formula, system, functional, remark, calculated center of gravity of the minority-spin in-gap impurity band relative to the valence-band maximum [eV], calculated lower edge of the minority-spin impurity band in the gap relative to the VBM [eV], calculated upper limit of the minority-spin band of impurity gap states above the valence-band maximum (VBM) [eV], filling fraction of the minority-spin dopant-induced band in the bandgap [%], proportion of the impurity-induced minority-spin gap states residing on carbon [%], percentage of the dopant-induced minority-spin band in the gap residing on the atoms next to carbon [%]
"C-substituted AlAs (F-43m, 3.12% C occupancy on the Al site, 6.8×10²⁰ cm⁻³)", "periodic array of neutral dopants, at the undoped r2SCAN lattice, no spin-orbit coupling", HSE06 on r²SCAN geometries, not checked against measurements, 1.79, 1.41, 1.91, 0.0, 22, 36